First-principles data

compound  space group  case  method  remark  result
indium gallium zinc oxide (InGaZnO4)  No. 10  nitrogen–lithium complex (N_O–Li_Zn), Ga and Zn ordered in rows, charge -1, spin 1/2, on the O site with 2 Ga and 2 Zn at a mean 2.03 Å, about Cs symmetry, nucleus: In with 6 O at 2.15 to 2.22 Å, 3.14 Å from the atom with the most spin  PBEsol on HSE06 geometries  the isotropic part lacks core polarization  Fermi contact hyperfine parameter a of ¹¹⁵In -28.5 MHz; axial hyperfine parameter b for indium-115 (with A∥ = a + 2b) -0.24 MHz
Ir(100) + 3.4 H/nm² (adsorbed on the bare surface)  -  reaction 1/2 H2(g) → H(surface), 1.18 nm² cell  r2SCAN+rVV10  this method missed its lab check  average reaction energy from zero to this coverage -0.82 eV; ΔE_r averaged over the coverage interval starting at 0.9 nm⁻² and ending at this coverage -0.83 eV
wurtzite Al0.67Sc0.33N with Ca on 2.08% of the cation sites and O on 2.08% of the anion sites  -  stress-free, one quasi-random Al31Sc16CaN47O cell, lowest unconstrained path found for polarization reversal in 48 formula units  r2SCAN+rVV10  -  transition-state volume per cation 23.48 Å3; axial ratio c/a of the saddle-point configuration 1.513; calculated energy gap (at the transition state) 3.28 eV
methylated amorphous SiO2 with 2.8 Si-CH3/nm² and 1.4 OH/nm² (model of SiOCH)  -  bis(cyclopentadienyl)cobalt adsorbed on a full inhibitor layer of acetic acid (bound by AcOH + OH* → C2H3O2* + H2O; 0.7 per nm²), 1.45 nm² cell  transition-state theory on rev-vdW-DF2//r2SCAN+rVV10  not checked against measurements; one patch of a glass that a learned potential made; the slab may have a lower form; with estimated vibrations  Arrhenius activation energy for molecular desorption (250 °C) 0.43 eV; common logarithm of k_des in s⁻¹ for the molecularly adsorbed species leaving intact at 150 °C 11.0; common logarithm of k_des in s⁻¹ for the molecularly adsorbed species leaving intact at 250 °C 12.0; common logarithm of k_des in s⁻¹ for the molecularly adsorbed species leaving intact at 350 °C 12.7
wet-etch reaction in which aqueous OH⁻ breaks the Ge-Ge bond of germanium modeled as a Ge(GeH3)F2-GeH3 cluster  -  3 further explicit waters, etchant at 1 mol/L, associative path  LC-ωPBE-D3(BJ)/SMD//B3LYP-D4  this method missed its lab check; no saddle was found, so a constrained structure stands in for it  Gibbs energy change from the separated reactants to transition state 2 (Ge–Ge bond scission) at 25 °C 74.4 kJ/mol
a-In-Ga-O (cation ratio In:Ga = 3:1)  -  H atom (neighbours Ga at 1.57 Å (which has 3 O); nearest O at 2.71 and 2.86 Å) at an O vacancy holding one H (charge +1; as H on metal; the missing O was bonded to 2 In and 1 Ga; nearest metals Ga at 1.8 Å, In at 2.6 Å, In at 2.6 Å, Ga at 2.9 Å and In at 3.6 Å)  HSE06 on r2SCAN geometries  such values missed their lab check, which had only other elements; a learned potential made the glass  ²H quadrupole coupling C_Q (eQV_zz/h) 0.071 MHz; quadrupolar asymmetry 0.15
amorphous In-Ga-Zn-O (In:Ga:Zn = 2:1:1)  -  O atom (bonded to 2 In, 1 Ga and 1 Zn at 1.83 to 2.31 Å), defect-free, quenched sample 3  r2SCAN with semicore states  such values missed their lab check; a learned potential made the glass  NQCC C_Q for ¹⁷O 3.06 MHz
N vacancy near the Si3N4/GaN interface, polar faces of GaN  -  6.0 Å into the GaN from interface 2, the N face, (000-1), of GaN against Si3N4, at a site bonded to 4 Ga  hybrid DFT (HSE06)  one site in one model; this method missed its lab check  E_t − E_v (+3/+1), GaN 0.32 eV; energy from the +3/+1 defect transition level up to the GaN CBM 2.89 eV; (+3/+1) charge transition level above the a-Si3N4 VBM 0.08 eV; (+3/+1) charge transition level below the CBM of amorphous Si3N4 4.37 eV; E_t − E_v (+1/0), GaN 3.09 eV; energy from the +1/0 defect transition level up to the GaN CBM 0.12 eV
surface reaction BOC(CH3)(CHC(CH3)(O))(ads) → acac(ads) + B(ads) on Mo(110)  -  acac: acetylacetonate  rev-vdW-DF2  not checked against measurements  energy of reaction with all species adsorbed separately -0.26 eV
cyclic fragment cyclo[CH2CH2CH2CHCH] on Ru/Si-terminated RuSi(110) with CsCl-type structure  -  -  rev-vdW-DF2  -  d(C_ads–Ru_surf), shortest 2.34 Å; longest C–C bond in the adsorbed species 1.53 Å
nickel disilicide (NiSi2)  -  open ledge with line direction [11-2] on the (111)-oriented surface, fluorite structure, unreconstructed, terrace ending in a whole Si-Ni-Si layer, one layer high, from the vicinal (132) surface with terraces 7.6 Å wide, third lowest-energy edge termination in PBEsol at midway chemical potentials, whose least coordinated atom is Ni with 4 neighbours, with 1 fewer Si atom per period than the crystal and its terraces would have  RPBE on rescaled PBEsol geometries  rough, as it depends on the slab's thickness; such dipoles came out smaller than the few measured ones  step dipole per period along the edge (positive values lower the work function) 0.075 D
clean ruthenium (0001) surface  -  reaction [CHO2]* + HfCp(NMe2)3 → NMe2* + [CHO2]Hf(C5H5)(NMe2)2* (HfCp(NMe2)3 = (cyclopentadienyl)tris(dimethylamido)hafnium) at a full inhibitor layer of HCOOH (bound by HCOOH → CHO2* + ½ H2; 7.6 per nm²), 1.57 nm² cell, gas at 10 Pa  transition-state theory on r2SCAN+rVV10  not checked against measurements; a surface atom is drawn up, over an unknown barrier; from a constrained structure, not a true saddle; the final products' energy is unknown; with estimated vibrations  log10 of net reaction events per site per second at 150 °C, disregarding competing reactions -45.4; log10 of net reaction events per site per second at 250 °C, disregarding competing reactions -38.1; log10 of net reaction events per site per second at 350 °C, disregarding competing reactions -33.1
amorphous In-Ga-Zn-O (In:Ga:Zn = 1:3:2)  -  O atom (bonded to 2 Ga and 1 Zn; 2.83 Å from the defect) at interstitial H (charge -1; as H on metal; nearest metals Ga at 1.6 Å, Zn at 1.8 Å, Ga at 3.0 Å, Ga at 3.3 Å and Zn at 3.4 Å)  LAK on r2SCAN geometries  such values missed their lab check; a learned potential made the glass; usually not the lowest form at this charge  NQCC C_Q for ¹⁷O 5.59 MHz
gas-phase reaction Mn(iPr-amd)2 + H2O → Mn(OH)(iPr-amd) + HiPr-amd  -  iPr-amd: N,N'-diisopropylacetamidinato  ωB97M-V//PBE0-D3(BJ)  not checked against measurements  298 K reaction enthalpy 53.7 kJ/mol; reaction Gibbs free energy at 298 K and 1 bar 38 kJ/mol; reaction Gibbs free energy at 500 K and 1 bar 25 kJ/mol; reaction Gibbs free energy at 700 K and 1 bar 11 kJ/mol
the gas-phase reaction Si(CH3)2(N(CH3)2)2 + cyclo[NHSiH2NHSiH2] → Si(CH3)2(N(CH3)2)(NHSiH2NHSiH2N(CH3)2)  -  second reactant: a molecular model of a silazane ring of two Si; surface modeled: silicon nitride  ωB97X-D3(BJ)  a structure keeps a stray imaginary mode  reaction entropy ΔS_r (298 K, 1 bar) -170.1 J/(mol K); zero-point energy correction to the reaction enthalpy 7.7 kJ/mol
Y/V co-substituted Pca2₁ ZrO2 (Y on 9.38% of cation sites, V on 9.38% of cation sites)  -  stress-free, one quasi-random Zr26Y3V3O64 cell, single domain, axis 1 the long one and 3 along the polarization as counted from fluorite  hybrid DFT (HSE06)  not checked against measurements; the polar phase is strongly distorted; uncertain, as one strain is very soft; functionals disagree widely  piezoelectric modulus d33 -5.2 pm/V